{"formula": "bare Cu(111)", "case": "reaction Hf(MeCp)2Me2 → C14H19Hf* + H* (by C-H scission; Hf(MeCp)2Me2 = dimethylbis(methylcyclopentadienyl)hafnium) at a full inhibitor layer of butanethiol (bound by BuSH → C4H9S* + ½ H2; 6.1 per nm²), 1.48 nm² cell, gas at 10 Pa", "xc": "transition-state theory on optB88-vdW//r2SCAN+rVV10", "remark": "not checked against measurements; a surface atom is drawn up, over an unknown barrier; from a constrained structure, not a true saddle; with estimated vibrations", "Arrhenius activation energy of the reaction from the adsorbed state (250 °C) [eV]": 3.61, "log10 of the rate constant of the reaction from the adsorbed state in s⁻¹ (250 °C)": -20.7, "log10 of the reaction probability per collision (250 °C)": -33.6}
{"formula": "clean W(110)", "case": "reaction C3H7O* + H2O → iPrOH + OH* at a full inhibitor layer of isopropanol (bound by iPrOH → C3H7O* + ½ H2; 4.0 per nm²), cell footprint 1.48 nm², gas pressure set to 10 Pa", "xc": "transition-state theory on optB88-vdW//r2SCAN+rVV10", "remark": "r2SCAN+rVV10 missed its lab check on layers' densities and losses; includes a rearrangement of the surface; the top comes before the co-reactant splits", "Arrhenius activation energy of the reaction from the adsorbed state (250 °C) [eV]": 0.19, "log10 of the rate constant of the reaction from the adsorbed state in s⁻¹ (250 °C)": 10.2}
{"formula": "Cu2O(100) with 5.6 bridging OH per nm² (a model of copper's native oxide)", "case": "reaction O-H* + HfCl4 → O-HfCl3* + HCl at a full inhibitor layer of 3-hexyne (bound by hexyne + H* → C6H11*; 2.8 per nm²), 1.43 nm² cell, gas at 10 Pa", "xc": "transition-state theory on optB88-vdW//r2SCAN+rVV10", "remark": "not checked against measurements; a higher saddle may lie on the way; an unconfirmed saddle; the rate leaves out the wait in a deeper state, so may be far too fast; with estimated vibrations", "Arrhenius activation energy of the reaction from the adsorbed state (250 °C) [eV]": 0.79, "log10 of the rate constant of the reaction from the adsorbed state in s⁻¹ (250 °C)": 5.5, "log10 of the reaction probability per collision (250 °C)": -2.2}
{"formula": "α-cristobalite SiO2(101) with 4.9 single silanols per nm²", "case": "reaction O-H* + Ru(tmm)(CO)3 → O-Ru(CO)3(tmm·H)* (Ru(tmm)(CO)3 = tricarbonyl(trimethylenemethane)ruthenium) at a full inhibitor layer of (dimethylamino)trimethylsilane (bound by SiMe3(NMe2) + H* → SiC3H9* + C2H7N; 2.5 per nm²), less one molecule per cell,, 1.63 nm² cell, gas at 10 Pa", "xc": "transition-state theory on r2SCAN+rVV10", "remark": "not checked against measurements; with estimated vibrations", "Arrhenius activation energy of the reaction from the adsorbed state (250 °C) [eV]": 1.14, "log10 of the prefactor of the reaction from the adsorbed state in s⁻¹ (250 °C)": 12.1, "log10 of the rate constant of the reaction from the adsorbed state in s⁻¹ (250 °C)": 1.2, "log10 of the reverse rate constant in s⁻¹ (250 °C)": 2.4, "log10 of the forward rate per site in s⁻¹, ignoring the reverse reaction (250 °C)": -6.0}
{"formula": "amorphous Al2O3 slab terminated by 7.2 F per nm²", "case": "reaction F* + MoCl5 → Cl* + MoFCl4 at a full inhibitor layer of aniline (bound by aniline → aniline*; 0.9 per nm²), cell footprint 1.11 nm², gas pressure set to 10 Pa", "xc": "transition-state theory on r2SCAN+rVV10", "remark": "not checked against measurements; from a constrained structure, not a true saddle; one patch of a glass that a learned potential made; the products lie above the transition state; the slab has a lower form; with estimated vibrations", "Arrhenius activation energy of the reaction from the adsorbed state (400 °C) [eV]": 0.68, "log10 of the prefactor of the reaction from the adsorbed state in s⁻¹ (400 °C)": 13.2, "log10 of the rate constant of the reaction from the adsorbed state in s⁻¹ (400 °C)": 8.1, "log10 of the reaction probability per collision (400 °C)": -3.2}
{"formula": "clean Ru(0001)", "case": "reaction CoCp2 → C10H9Co* + H* (by C-H scission; CoCp2 = bis(cyclopentadienyl)cobalt) at a full inhibitor layer of aniline (bound by aniline → C6H6N* + ½ H2; 1.9 per nm²), cell footprint 1.57 nm², gas pressure set to 10 Pa", "xc": "transition-state theory on r2SCAN+rVV10", "remark": "not checked against measurements; with estimated vibrations", "Arrhenius activation energy of the reaction from the adsorbed state (250 °C) [eV]": 0.06, "log10 of the prefactor of the reaction from the adsorbed state in s⁻¹ (250 °C)": 11.7, "log10 of the rate constant of the reaction from the adsorbed state in s⁻¹ (250 °C)": 11.2, "log10 of the reverse rate constant in s⁻¹ (250 °C)": 5.4, "log10 of the reaction probability per collision (250 °C)": 0.0}
{"formula": "Si0.5Ge0.5(100)-2×1 surface with one chlorine atom bonded to each end of every dimer", "case": "reaction Cl* + SiH3Cl → H* + SiH2Cl2, cell footprint 1.22 nm², gas pressure set to 10 Pa", "xc": "transition-state theory on HSE06-D3(BJ)//r2SCAN+rVV10", "remark": "r2SCAN+rVV10 missed its lab check on sticking probabilities; one random arrangement of the alloy", "Arrhenius activation energy of the reaction from the adsorbed state (250 °C) [eV]": 1.38, "log10 of the rate constant of the reaction from the adsorbed state in s⁻¹ (250 °C)": -2.3, "log10 of the reverse rate constant in s⁻¹ (250 °C)": -0.2, "log10 of the reaction probability per collision (250 °C)": -15.6}
{"formula": "TiN(100) (clean surface)", "case": "reaction [C6H5N]H* + InCp → [C6H5N]In* + CpH (InCp = (cyclopentadienyl)indium) at a full inhibitor layer of aniline (bound by aniline → C6H6N* + ½ H2; 4.5 per nm²), less one molecule per cell,, cell footprint 1.78 nm², gas pressure set to 10 Pa", "xc": "transition-state theory on rev-vdW-DF2//r2SCAN+rVV10", "remark": "not checked against measurements; its electronic state is in doubt; with estimated vibrations", "Arrhenius activation energy of the reaction from the adsorbed state (250 °C) [eV]": 1.42, "log10 of the rate constant of the reaction from the adsorbed state in s⁻¹ (250 °C)": -1.2}
{"formula": "O-Mo(CO)3(cht·H)*-decorated amorphous TiO2 (4.1 OH per nm²), made by O-H* + Mo(cht)(CO)3 → O-Mo(CO)3(cht·H)*", "case": "reaction Mo(CO)3(cht·H)* + H2 → Mo(CO)2(cht·H)(H2)* + CO, cell footprint 1.46 nm², gas pressure set to 10 Pa", "xc": "transition-state theory on r2SCAN+rVV10", "remark": "not checked against measurements; a lower path may exist; one patch of a glass that a learned potential made; the ligand could probably leave far faster unaided", "Arrhenius activation energy of the reaction from the adsorbed state (250 °C) [eV]": 0.96, "log10 of the prefactor of the reaction from the adsorbed state in s⁻¹ (250 °C)": 17.2, "log10 of the rate constant of the reaction from the adsorbed state in s⁻¹ (250 °C)": 8.0, "log10 of the reaction probability per collision (250 °C)": -9.3}
{"formula": "bare CoSi2(111) with the surface stacking sequence Si/Co/Si", "case": "reaction Hf(NMe2)4 → Hf(NMe2)3* + NMe2* (Hf(NMe2)4 = tetrakis(dimethylamido)hafnium) at a full inhibitor layer of (dimethylamino)trimethylsilane (bound by SiMe3(NMe2) → SiC5H14N* + H*; 2.7 per nm²), cell footprint 1.10 nm², gas pressure set to 10 Pa", "xc": "transition-state theory on optB88-vdW//r2SCAN+rVV10", "remark": "not checked against measurements; a surface atom is drawn up, over an unknown barrier; from a constrained structure, not a true saddle; with estimated vibrations", "Arrhenius activation energy of the reaction from the adsorbed state (250 °C) [eV]": 4.32, "log10 of the rate constant of the reaction from the adsorbed state in s⁻¹ (250 °C)": -34.3, "log10 of the reaction probability per collision (250 °C)": -44.9}
{"formula": "fully H-covered 4H-SiC(0001) with one adatom on each top Si site", "case": "reaction Si-H* + HfCp(NMe2)3 → Si-Hf(C5H5)(NMe2)2* + HNMe2 (HfCp(NMe2)3 = (cyclopentadienyl)tris(dimethylamido)hafnium), cell footprint 0.98 nm², gas pressure set to 10 Pa", "xc": "transition-state theory on r2SCAN+rVV10", "remark": "this method missed its lab check on sticking probabilities; from a constrained structure, not a true saddle; on the hexagonally stacked one of this polytype's two terraces; with estimated vibrations", "Arrhenius activation energy of the reaction from the adsorbed state (250 °C) [eV]": 1.85, "log10 of the prefactor of the reaction from the adsorbed state in s⁻¹ (250 °C)": 10.5, "log10 of the rate constant of the reaction from the adsorbed state in s⁻¹ (250 °C)": -7.3, "log10 of the reaction probability per collision (250 °C)": -21.1}
{"formula": "distorted cubic TaN(100), bare", "case": "reaction [C2H6N]* + HfCl4 → Cl* + [C2H6N]HfCl3 at a full inhibitor layer of bis(dimethylamino)dimethylsilane (bound by SiMe2(NMe2)2 → SiC4H12N* + C2H6N*; 1.3 per nm²), cell footprint 1.54 nm², gas pressure set to 10 Pa", "xc": "transition-state theory on r2SCAN+rVV10", "remark": "not checked against measurements; from a constrained structure, not a true saddle; its electronic state is in doubt; the ideal slab's distortion is peculiar to this cell; the true top may be higher; with estimated vibrations", "Arrhenius activation energy of the reaction from the adsorbed state (250 °C) [eV]": 1.49, "log10 of the prefactor of the reaction from the adsorbed state in s⁻¹ (250 °C)": 13.1, "log10 of the rate constant of the reaction from the adsorbed state in s⁻¹ (250 °C)": -1.2, "log10 of the reaction probability per collision (250 °C)": -2.8}